1. bare m-ZrO₂(1̄11) surface, surface Zr atom (bonded to 6 O, and to Cl of the adsorbate; 1.3 Å below the adsorbate-free surface's top heavy atom; one of 2 alike) beside intact adsorbed BCl3, areal coverage of 0.75 per square nanometer: r2SCAN+rVV10 minimum bond distance r_min(Zr–O) 2.10 Å, max. Zr-O bond distance 2.21 Å, Zr–Cl(ads) bond length 2.75 Å